DFT results

Task: estimate the MACE-MPA-0 (machine-learned potential) result for Na2PtH4 [I4/mmm].
Answer: formation energy -0.4 eV/atom

Q: What does DFT-PBEsol give for ordered ZrS₁.₂₅Se₀.₇₅ [Cm, monoclinic]?
A: The formation energy is -1.5 eV/atom.

Q: What does PET-MAD-S 1.6 (machine-learned potential) give for WMoAgAl5 [P4/mmm]?
A: The formation energy is -0.1 eV/atom.

Q: What does DFT-PBE give for Cr₆IrPd [P-6m2, hexagonal]?
A: The formation energy is 0.2 eV/atom.